Relaxed structures from a DFT study of these cases:
- Mg on Ga's site with added H near the interface of amorphous HfO2 on amorphous InGaZnO4
- Mg on Ga's site near the interface of amorphous HfO2 on amorphous InGaZnO4

They can include metastable forms and reference structures, such as a clean host or a free molecule. Learned potentials proposed many of the starting structures, and made any amorphous part.

A periodic cell (Ga19HHf40In20MgO160Zn20, charge +2), relaxed in r2SCAN:
261
Lattice="11 0 0 0 11 0 0 0 26.3517" pbc="T T T"
O 7.868 1.024 0.083
O 6.068 8.396 0.09
In 1.731 9.319 0.225
O 4.42 5.698 0.406
O 5.197 0.1 0.454
O 3.453 8.27 0.642
Ga 0.891 4.346 0.709
In 9.535 2.179 0.881
O 10.388 5.594 0.88
Zn 5.23 2.045 0.976
O 0.222 7.965 1.128
O 7.619 9.778 1.546
Zn 7.007 7.506 1.557
O 7.191 5.419 1.691
In 4.861 9.571 1.796
In 9.724 9.571 1.85
In 1.902 1.062 1.901
O 0.784 10.294 1.864
Zn 7.261 0.602 2.037
O 0.779 2.864 1.989
O 1.876 5.388 1.964
O 3.68 2.187 2.196
Ga 9.015 5.508 2.233
In 3.661 6.618 2.151
O 6.641 2.419 2.334
O 8.785 7.458 2.29
Ga 0.688 6.787 2.485
O 9.246 0.853 2.633
O 9.24 3.66 2.642
O 5.383 7.75 2.74
O 3.251 10.476 2.821
Zn 2.985 3.811 2.901
Zn 6.223 4.2 2.938
O 2.033 7.834 3.141
O 5.895 10.882 3.385
O 4.548 4.951 3.484
O 10.476 5.946 3.628
Ga 1.697 9.633 3.578
Zn 4.273 0.965 3.702
In 0.121 3.855 3.794
Zn 8.19 2.435 3.857
O 10.294 9.295 3.92
O 1.236 0.63 4.083
O 7.709 5.949 4.512
In 9.12 7.609 4.521
In 10.203 0.367 4.587
O 2.019 4.053 4.574
In 5.834 7.093 4.667
Ga 6.847 10.368 4.856
O 6.791 3.277 4.997
O 3.757 6.912 5.041
O 7.248 8.623 5.003
O 8.177 0.668 5.235
O 10.214 2.64 5.194
O 3.763 1.753 5.376
O 2.135 9.488 5.439
In 3.645 4.873 5.566
Ga 7.312 4.788 5.902
In 2.027 0.665 6.071
Zn 5.437 2.204 6.065
Ga 3.036 8.081 6.21
O 5.979 0.098 6.338
O 5.682 5.585 6.316
O 9.903 7.53 6.471
O 10.968 10.735 6.484
Zn 0.377 8.801 6.759
Ga 10.636 3.073 6.949
Ga 7.741 1 7.092
O 4.663 8.515 7.077
O 0.086 4.788 7.414
O 8.36 4.896 7.409
O 1.787 7.46 7.392
Ga 4.879 10.275 7.535
O 1.007 1.933 7.606
O 3.291 4.542 7.578
Ga 9.774 6.117 7.593
O 9.195 2.166 7.746
O 6.473 2.284 7.697
Zn 5.62 6.907 7.724
O 3.126 10.831 7.732
Zn 1.735 5.639 8.104
O 8.413 10.59 8.083
In 10.372 0.397 8.407
O 7.219 7.272 8.712
O 0.58 9.565 8.842
In 7.83 3.48 8.982
H 4.09 8.457 9.057
Zn 2.057 2.255 9.151
Ga 4.241 4.522 9.232
Ga 2.325 10.051 9.221
O 5.679 10.521 9.17
O 4.52 6.442 9.31
O 10.285 6.723 9.328
In 7.535 9.196 9.31
Zn 5.559 1.518 9.462
O 3.938 2.673 9.521
O 3.605 8.799 9.833
O 6.088 4.426 9.966
O 2.344 5.389 10.093
Ga 10.902 8.372 10.1
O 7.335 1.859 10.232
O 2.334 0.391 10.406
O 10.229 0.906 10.385
O 9.225 3.942 10.472
In 6.351 6.534 10.568
Ga 3.091 7.051 10.633
O 9.272 9.071 10.624
Ga 9.68 5.689 10.75
O 1.395 2.712 10.94
O 1.428 7.966 11.092
Mg 5.051 10.108 11.097
O 6.518 8.695 11.152
In 8.487 0.573 11.368
Zn 0.742 0.619 11.605
O 5.27 1.125 11.564
In 3.386 1.913 11.631
Ga 1.661 4.393 11.631
O 8.205 6.354 11.613
Zn 6.428 2.857 11.845
O 0.018 5.257 11.921
O 4.521 6.779 11.934
O 3.46 3.989 12.112
In 9.771 3.23 12.427
In 8.516 8.383 12.541
O 0.275 9.965 12.568
O 4.22 9.569 12.752
O 7.937 2.086 12.894
Ga 4.47 5.221 12.91
Ga 1.028 8.345 12.992
O 8.091 10.449 13.029
O 6.142 4.403 13.108
O 10.728 1.562 13.173
O 2.576 1.006 13.324
Zn 5.451 8.28 13.286
O 1.999 6.708 13.447
O 10.36 7.491 13.357
O 1.159 3.909 13.584
Zn 7.698 5.697 13.641
O 7.088 7.531 13.779
O 9.368 4.589 13.971
Zn 10.229 10.7 13.951
Hf 0.207 5.721 14.115
Zn 3.243 10.325 14.16
Hf 1.369 2.121 14.464
Hf 7.402 0.936 14.626
O 4.25 5.493 14.731
O 1.828 8.857 14.744
O 5.626 2.226 15.053
O 4.716 8.211 15.183
Hf 2.981 7.123 15.257
Hf 5.659 4.203 15.393
O 8.935 10.852 15.409
O 0.63 0.309 15.516
O 7.329 5.18 15.644
O 8.393 2.337 15.72
O 6.054 10.812 15.713
O 2.841 2.592 15.837
O 1.634 5.649 15.814
O 0.038 2.79 15.924
O 10.181 6.004 15.898
O 3.323 10.707 16.062
Hf 9.178 4.252 16.175
Hf 4.49 1.246 16.506
Hf 9.967 1.141 16.576
Hf 5.812 9.007 16.703
Hf 1.285 9.733 16.707
O 7.502 8.056 16.901
O 2.391 7.855 17.12
O 10.787 8.256 17.122
O 5.377 4.244 17.326
Hf 0.585 6.405 17.426
Hf 1.756 3.349 17.473
O 10.878 4.335 17.638
O 5.042 7.375 17.808
O 10.466 10.6 17.838
O 8.296 4.621 17.944
O 5.819 1.433 18.028
Hf 6.753 6.09 18.115
Hf 9.03 8.759 18.127
O 9.322 1.994 18.303
O 3.457 2.266 18.253
O 2.245 10.259 18.344
O 2.109 5.139 18.538
O 5.116 9.871 18.497
O 7.963 10.415 18.568
O 1.015 1.983 18.662
Hf 3.524 8.492 18.981
Hf 5.207 3.199 19.135
O 8.102 7.177 19.169
Hf 9.826 3.795 19.3
O 10.583 6.106 19.305
Hf 9.647 0.442 19.643
Hf 6.301 0.22 19.736
Hf 2.537 0.837 19.673
O 5.831 5.294 19.669
O 1.653 7.764 19.672
O 9.964 8.875 19.978
O 6.831 2.484 20.144
O 4.545 1.251 20.359
Hf 1.389 5.756 20.36
O 8.623 4.789 20.534
O 0.487 0.162 20.608
O 4.269 7.585 20.619
O 2.98 9.911 20.602
O 0.427 4.025 20.715
O 9.657 2.226 20.776
O 4.155 3.819 20.763
O 8.096 0.168 20.932
Hf 9.262 6.708 20.885
Hf 0.786 9.109 21.026
O 2.26 1.984 21.382
O 5.974 9.906 21.43
Hf 4.686 5.707 21.553
Hf 7.552 3.505 21.711
O 0.166 7.013 21.742
O 7.889 7.819 21.841
Hf 0.37 2.238 21.867
O 2.56 5.927 21.97
Hf 4.173 9.21 22.225
Hf 4.12 2.321 22.293
O 6.523 5.179 22.263
Hf 7.902 9.768 22.389
O 2.073 8.677 22.595
O 10.055 9.543 22.571
O 4.026 0.215 22.818
O 6.162 2.405 22.866
O 8.975 5.648 22.859
O 5.088 7.364 23.068
O 4.156 4.276 23.178
O 8.7 2.897 23.272
Hf 1.531 6.944 23.432
O 0.602 0.807 23.451
O 0.401 3.392 23.515
Hf 7.266 6.704 23.53
O 8.507 0.102 24.033
O 7.258 8.742 24.108
O 3.267 2.116 24.28
Hf 9.693 4.415 24.351
Hf 10.403 10.409 24.371
O 3.97 9.257 24.484
O 6.117 0.296 24.552
Hf 7.291 1.996 24.57
O 0.101 6.015 24.602
O 2.963 6.323 24.693
Hf 4.119 0.234 24.847
O 5.895 5.818 24.857
O 0.606 8.626 24.887
Hf 1.199 2.058 24.996
Hf 4.001 4.33 25.137
O 8.486 6.328 25.262
Hf 4.587 7.414 25.27
O 8.247 3.58 25.641
O 5.581 3.059 25.703
Hf 7.275 10.013 25.759
O 10.789 0.804 25.927
O 10.757 3.344 25.921
Hf 10.159 7.26 25.873
O 9.298 9.245 25.929
O 2.271 3.682 25.999
O 2.386 0.384 26.104
Zn 6.858 4.833 26.238

A periodic cell (Ga19HHf40In20MgO160Zn20), relaxed in r2SCAN:
261
Lattice="11 0 0 0 11 0 0 0 26.3517" pbc="T T T"
O 7.879 1.056 0.056
O 6.06 8.411 0.089
In 1.731 9.333 0.228
O 4.402 5.705 0.417
O 5.193 0.102 0.461
Ga 0.885 4.35 0.714
O 3.448 8.283 0.653
In 9.536 2.174 0.88
O 10.395 5.609 0.893
Zn 5.245 2.037 0.982
O 0.223 7.976 1.13
Zn 7.003 7.501 1.548
O 7.641 9.785 1.527
O 7.194 5.429 1.686
In 4.87 9.579 1.808
In 1.903 1.065 1.905
In 9.713 9.567 1.859
O 0.769 10.305 1.863
O 0.778 2.866 1.991
O 1.867 5.387 1.975
Zn 7.275 0.601 2.067
In 3.651 6.628 2.148
O 3.679 2.189 2.201
Ga 9.009 5.521 2.242
O 8.789 7.462 2.312
O 6.62 2.428 2.355
Ga 0.676 6.787 2.482
O 9.242 3.674 2.642
O 9.261 0.884 2.65
O 5.38 7.749 2.741
O 3.236 10.475 2.817
Zn 2.983 3.814 2.899
Zn 6.2 4.213 2.899
O 2.02 7.834 3.148
O 5.873 10.857 3.414
O 4.542 4.961 3.485
O 10.484 5.947 3.644
Ga 1.679 9.636 3.578
Zn 4.272 0.963 3.705
Zn 8.162 2.448 3.829
In 0.12 3.86 3.795
O 10.312 9.309 3.93
O 1.238 0.642 4.085
O 7.72 5.952 4.518
In 9.129 7.616 4.521
In 10.203 0.391 4.59
O 2.021 4.052 4.577
In 5.845 7.093 4.66
Ga 6.844 10.368 4.872
O 6.803 3.27 5.017
O 3.764 6.923 5.043
O 7.256 8.624 5.017
O 8.179 0.668 5.241
O 10.23 2.649 5.205
O 3.768 1.754 5.382
O 2.129 9.493 5.439
In 3.648 4.882 5.559
Ga 7.319 4.787 5.903
In 2.028 0.677 6.072
Zn 5.442 2.209 6.074
Ga 3.045 8.094 6.208
O 5.688 5.588 6.308
O 5.987 0.11 6.353
O 9.913 7.543 6.471
O 10.974 10.752 6.488
Zn 0.387 8.815 6.759
Ga 10.646 3.088 6.957
Ga 7.75 1.021 7.093
O 4.675 8.537 7.061
O 0.097 4.805 7.41
O 8.376 4.896 7.404
O 1.797 7.467 7.388
Ga 4.882 10.292 7.549
O 1.018 1.948 7.613
O 3.292 4.54 7.566
Ga 9.776 6.129 7.594
O 6.486 2.299 7.701
Zn 5.636 6.926 7.705
O 3.124 10.835 7.726
O 9.209 2.177 7.754
Zn 1.746 5.649 8.11
O 8.427 10.607 8.076
In 10.385 0.411 8.414
O 7.243 7.281 8.676
O 0.592 9.571 8.839
In 7.832 3.491 8.995
H 4.089 8.455 9.049
Zn 2.067 2.266 9.162
Ga 4.261 4.54 9.209
Ga 2.337 10.06 9.225
O 5.671 10.542 9.181
O 4.514 6.466 9.267
O 10.303 6.726 9.323
In 7.551 9.207 9.289
Zn 5.564 1.526 9.483
O 3.949 2.695 9.528
O 3.605 8.801 9.823
O 6.097 4.47 9.915
O 2.358 5.39 10.09
Ga 10.916 8.377 10.102
O 7.347 1.876 10.245
O 2.334 0.415 10.389
O 10.243 0.902 10.394
O 9.258 3.94 10.464
In 6.351 6.569 10.548
Ga 3.103 7.056 10.631
O 9.293 9.074 10.618
Ga 9.693 5.692 10.745
O 1.388 2.725 10.943
O 1.438 7.965 11.089
O 6.565 8.721 11.097
Mg 5.081 10.109 11.15
In 8.492 0.576 11.366
Zn 0.758 0.62 11.619
O 5.274 1.137 11.604
In 3.393 1.917 11.637
Ga 1.669 4.401 11.633
O 8.207 6.346 11.586
Zn 6.421 2.812 11.894
O 0.033 5.275 11.918
O 4.532 6.744 11.89
O 3.445 3.981 12.15
In 9.792 3.228 12.425
In 8.488 8.378 12.517
O 0.296 9.965 12.574
O 4.184 9.508 12.735
O 7.959 2.078 12.911
Ga 4.485 5.219 12.899
Ga 1.038 8.341 12.994
O 8.101 10.449 13.029
O 6.143 4.382 13.11
O 10.725 1.554 13.183
O 2.558 1.01 13.312
O 10.361 7.494 13.35
O 2.003 6.704 13.445
Zn 5.427 8.275 13.379
O 1.134 3.904 13.589
Zn 7.701 5.692 13.632
O 7.088 7.511 13.754
Zn 10.224 10.69 13.942
O 9.371 4.591 13.963
Hf 0.206 5.728 14.113
Zn 3.269 10.322 14.144
Hf 1.371 2.115 14.47
Hf 7.406 0.927 14.634
O 4.263 5.51 14.722
O 1.816 8.843 14.763
O 5.628 2.226 15.066
Hf 2.979 7.13 15.267
O 4.69 8.213 15.287
Hf 5.654 4.206 15.398
O 8.939 10.843 15.411
O 0.629 0.308 15.52
O 7.333 5.158 15.633
O 8.396 2.329 15.724
O 6.061 10.807 15.729
O 2.843 2.601 15.84
O 1.635 5.647 15.82
O 0.035 2.787 15.931
O 10.181 6.001 15.9
O 3.311 10.727 16.049
Hf 9.178 4.249 16.176
Hf 4.5 1.242 16.519
Hf 9.968 1.138 16.577
Hf 5.82 9.008 16.746
Hf 1.294 9.733 16.707
O 7.511 8.041 16.909
O 2.392 7.846 17.141
O 10.789 8.253 17.126
O 5.377 4.264 17.334
Hf 0.585 6.403 17.43
Hf 1.753 3.347 17.476
O 10.88 4.337 17.646
O 10.466 10.597 17.837
O 8.3 4.617 17.944
O 5.075 7.384 17.892
O 5.836 1.455 18.03
Hf 6.738 6.096 18.141
Hf 9.029 8.752 18.129
O 9.318 1.985 18.305
O 3.457 2.269 18.257
O 2.244 10.26 18.348
O 2.109 5.137 18.547
O 5.094 9.905 18.505
O 7.954 10.404 18.563
O 1.014 1.979 18.663
Hf 3.536 8.492 18.997
Hf 5.207 3.201 19.142
O 8.106 7.179 19.186
Hf 9.821 3.789 19.297
O 10.586 6.119 19.313
Hf 9.655 0.431 19.643
Hf 6.3 0.237 19.731
Hf 2.545 0.837 19.675
O 5.835 5.285 19.694
O 1.66 7.768 19.688
O 9.969 8.896 19.978
O 6.835 2.496 20.152
O 4.549 1.264 20.365
Hf 1.386 5.761 20.364
O 8.629 4.787 20.536
O 0.496 0.165 20.611
O 4.263 7.59 20.645
O 2.986 9.92 20.61
O 0.423 4.03 20.72
O 9.674 2.215 20.767
O 4.154 3.824 20.777
O 8.099 0.171 20.924
Hf 9.261 6.705 20.896
Hf 0.789 9.115 21.032
O 2.262 1.989 21.381
O 5.978 9.914 21.434
Hf 4.681 5.713 21.572
Hf 7.537 3.528 21.72
O 0.165 7.018 21.749
O 7.896 7.827 21.847
Hf 0.373 2.24 21.867
O 2.554 5.926 21.978
Hf 4.178 9.22 22.238
Hf 4.122 2.328 22.305
O 6.522 5.198 22.273
Hf 7.895 9.775 22.387
O 2.076 8.683 22.6
O 10.067 9.546 22.568
O 4.026 0.222 22.83
O 6.159 2.414 22.866
O 8.971 5.654 22.864
O 5.09 7.384 23.081
O 4.157 4.285 23.197
O 8.707 2.902 23.257
O 0.607 0.814 23.45
Hf 1.535 6.953 23.439
O 0.404 3.397 23.517
Hf 7.263 6.718 23.549
O 8.516 0.115 24.014
O 7.264 8.758 24.112
O 3.263 2.121 24.288
Hf 9.694 4.424 24.342
Hf 10.401 10.415 24.365
O 3.964 9.267 24.497
O 6.123 0.304 24.556
Hf 7.307 1.997 24.57
O 0.106 6.018 24.606
O 2.962 6.334 24.695
Hf 4.127 0.242 24.855
O 5.906 5.837 24.87
O 0.616 8.63 24.886
Hf 1.202 2.064 24.997
Hf 4.005 4.345 25.159
O 8.496 6.352 25.268
Hf 4.592 7.42 25.285
O 8.247 3.602 25.617
O 5.578 3.065 25.712
Hf 7.282 10.028 25.778
O 10.797 0.808 25.922
O 10.752 3.349 25.925
Hf 10.166 7.272 25.87
O 9.309 9.252 25.908
O 2.267 3.69 26.004
O 2.388 0.395 26.111
Zn 6.86 4.833 26.235

A periodic cell (Ga19HHf40In20MgO160Zn20), relaxed in r2SCAN:
261
Lattice="11 0 0 0 11 0 0 0 26.3517" pbc="T T T"
O 7.884 1.042 0.044
O 6.069 8.395 0.081
In 1.725 9.33 0.228
O 4.375 5.719 0.436
O 5.184 0.09 0.472
Ga 0.869 4.354 0.718
O 3.442 8.284 0.675
In 9.521 2.172 0.897
O 10.374 5.61 0.882
Zn 5.243 2.03 1
O 0.211 7.98 1.118
O 7.622 9.786 1.528
Zn 6.99 7.511 1.58
O 7.184 5.432 1.698
In 4.845 9.583 1.836
O 0.752 10.31 1.846
In 1.889 1.057 1.923
In 9.698 9.586 1.857
O 0.771 2.866 1.993
O 1.848 5.391 1.974
Zn 7.269 0.598 2.083
O 3.669 2.168 2.2
Ga 8.999 5.525 2.24
In 3.644 6.62 2.207
O 6.641 2.429 2.346
O 8.793 7.474 2.302
Ga 0.657 6.789 2.471
O 9.262 0.857 2.643
O 9.23 3.671 2.646
O 5.377 7.762 2.771
O 3.206 10.462 2.845
Zn 2.947 3.793 2.88
Zn 6.204 4.211 2.927
O 1.989 7.841 3.138
O 5.851 10.871 3.425
O 4.51 4.908 3.45
O 10.465 5.947 3.636
Ga 1.613 9.631 3.585
Zn 4.24 0.957 3.722
In 0.107 3.864 3.798
Zn 8.149 2.465 3.864
O 10.347 9.315 3.921
O 1.224 0.644 4.095
O 7.693 6.002 4.534
In 9.139 7.628 4.517
In 10.188 0.399 4.601
O 2.004 4.037 4.573
In 5.827 7.202 4.738
Ga 6.825 10.405 4.89
O 6.755 3.306 5.011
O 3.715 6.881 4.958
O 7.305 8.679 4.991
O 8.161 0.711 5.239
O 10.192 2.655 5.195
O 3.75 1.76 5.392
O 2.07 9.463 5.447
In 3.673 4.847 5.516
Ga 7.28 4.824 5.901
In 2.025 0.659 6.089
Zn 5.419 2.196 6.104
Ga 3.032 8.06 6.148
O 5.658 5.635 6.305
O 5.983 0.109 6.392
O 9.942 7.55 6.462
O 10.961 10.771 6.492
O 4.763 8.536 6.776
Zn 0.412 8.828 6.768
Ga 10.622 3.084 6.946
Ga 7.735 1.018 7.108
O 0.07 4.808 7.372
O 8.359 4.891 7.391
O 1.852 7.455 7.409
O 3.318 4.503 7.526
O 1.003 1.959 7.606
Ga 9.747 6.134 7.574
Ga 4.875 10.197 7.567
O 6.479 2.307 7.711
Zn 5.569 6.998 7.707
O 3.138 10.798 7.719
O 9.201 2.178 7.765
Zn 1.745 5.595 8.01
O 8.447 10.615 8.078
In 10.397 0.422 8.434
O 7.25 7.288 8.595
O 0.606 9.587 8.824
In 7.828 3.487 8.989
Zn 2.054 2.255 9.156
Ga 4.268 4.522 9.18
O 5.717 10.51 9.164
O 4.548 6.433 9.256
O 10.251 6.73 9.303
In 7.551 9.202 9.255
Ga 2.389 10.025 9.259
Zn 5.539 1.473 9.489
O 3.949 2.687 9.521
O 6.108 4.475 9.921
O 3.626 8.899 9.937
O 2.346 5.432 9.984
Ga 10.892 8.382 10.046
O 2.249 0.478 10.337
O 7.297 1.901 10.261
Ga 3.067 7.174 10.324
O 10.179 0.931 10.421
O 9.277 3.936 10.443
In 6.406 6.563 10.471
O 9.291 9.105 10.601
Ga 9.721 5.681 10.74
O 1.386 2.777 10.939
O 1.36 7.9 11.043
O 6.593 8.636 11.06
Mg 5.023 9.935 11.114
In 8.412 0.561 11.36
Ga 1.706 4.473 11.543
Zn 0.718 0.593 11.587
O 5.22 1.065 11.599
In 3.369 1.934 11.617
O 8.224 6.322 11.586
Zn 6.392 2.821 11.882
O 0.064 5.263 11.912
O 4.375 6.87 11.858
O 3.478 4.064 12.051
H 4.322 7.793 12.346
In 9.829 3.192 12.377
In 8.521 8.372 12.474
O 0.323 9.94 12.577
O 7.954 2.086 12.901
Ga 4.451 5.3 12.892
Ga 1.04 8.284 12.94
O 4.341 9.256 12.871
O 7.929 10.424 12.993
O 6.103 4.431 13.058
O 10.768 1.541 13.182
O 2.615 0.985 13.328
O 10.382 7.464 13.346
O 2.041 6.713 13.457
O 1.21 3.896 13.603
Zn 7.74 5.666 13.596
O 7.246 7.522 13.825
O 9.428 4.551 13.934
Zn 5.777 8.619 13.944
Zn 10.308 10.672 13.968
Hf 0.262 5.702 14.107
Zn 3.263 10.279 14.122
Hf 1.399 2.114 14.462
Hf 7.388 0.909 14.595
O 4.306 5.58 14.708
O 1.858 8.85 14.756
O 5.619 2.217 15.067
Hf 3.034 7.184 15.302
O 8.942 10.834 15.334
Hf 5.645 4.203 15.387
O 0.614 0.288 15.526
O 7.361 5.069 15.549
O 4.757 8.25 15.56
O 8.399 2.302 15.712
O 6.051 10.743 15.677
O 1.685 5.68 15.821
O 2.859 2.611 15.854
O 0.058 2.765 15.938
O 10.218 5.958 15.888
O 3.254 10.759 16.04
Hf 9.187 4.228 16.141
Hf 9.939 1.128 16.55
Hf 4.48 1.226 16.518
Hf 1.299 9.717 16.698
O 7.545 7.797 16.927
Hf 6.003 9.084 17.028
O 10.8 8.225 17.103
O 2.41 7.842 17.174
O 5.399 4.315 17.332
Hf 0.597 6.38 17.42
Hf 1.741 3.308 17.496
O 10.879 4.31 17.67
O 10.332 10.556 17.794
O 8.307 4.593 17.922
O 5.851 1.481 18.012
O 5.168 7.478 18.083
Hf 9.022 8.661 18.125
Hf 6.769 6.087 18.17
O 9.286 1.913 18.311
O 3.453 2.257 18.27
O 7.562 10.077 18.3
O 2.149 10.251 18.378
O 4.917 10.027 18.55
O 2.107 5.111 18.555
O 0.984 1.926 18.67
Hf 3.518 8.5 19.036
Hf 5.212 3.219 19.15
Hf 9.796 3.71 19.281
O 10.585 6.162 19.313
O 8.129 7.149 19.264
Hf 6.281 0.253 19.698
Hf 9.818 0.376 19.657
Hf 2.569 0.812 19.697
O 5.835 5.268 19.727
O 1.663 7.759 19.719
O 9.99 9.056 19.922
O 6.831 2.496 20.171
O 4.559 1.269 20.379
Hf 1.371 5.751 20.359
O 8.628 4.726 20.525
O 2.983 9.915 20.635
O 8.132 0.05 20.708
O 0.582 0.169 20.659
O 0.385 4.034 20.711
O 4.247 7.6 20.7
O 9.722 2.145 20.772
O 4.154 3.822 20.788
Hf 9.258 6.616 20.942
Hf 0.804 9.103 21.058
O 2.274 2.015 21.372
O 5.991 9.942 21.451
Hf 4.662 5.714 21.587
Hf 7.498 3.553 21.75
O 0.147 7.03 21.756
Hf 0.393 2.257 21.888
O 7.937 7.82 21.861
O 2.528 5.907 21.982
Hf 4.117 2.33 22.322
O 6.504 5.221 22.291
Hf 4.188 9.218 22.27
Hf 7.909 9.774 22.339
O 10.09 9.573 22.54
O 2.088 8.668 22.619
O 4.017 0.224 22.844
O 6.149 2.413 22.88
O 8.943 5.62 22.86
O 5.099 7.395 23.114
O 4.151 4.287 23.21
O 8.696 2.909 23.255
O 0.614 0.825 23.458
O 0.4 3.412 23.532
Hf 1.527 6.942 23.451
Hf 7.24 6.74 23.572
O 8.51 0.139 23.953
O 7.276 8.786 24.083
O 3.257 2.126 24.298
Hf 9.681 4.42 24.36
Hf 10.385 10.43 24.36
O 3.956 9.269 24.52
O 6.112 0.31 24.571
Hf 7.309 1.988 24.578
O 0.083 6.023 24.603
O 2.95 6.329 24.698
Hf 4.117 0.245 24.872
O 5.892 5.832 24.891
O 0.599 8.636 24.881
Hf 1.197 2.062 25.017
Hf 3.998 4.346 25.177
O 8.482 6.36 25.258
Hf 4.574 7.413 25.326
O 8.234 3.6 25.625
O 5.566 3.065 25.731
Hf 7.261 10.022 25.779
O 10.779 0.806 25.915
O 10.738 3.343 25.935
Hf 10.15 7.286 25.868
O 9.291 9.266 25.894
O 2.254 3.695 26.011
O 2.375 0.401 26.117
Zn 6.84 4.821 26.257
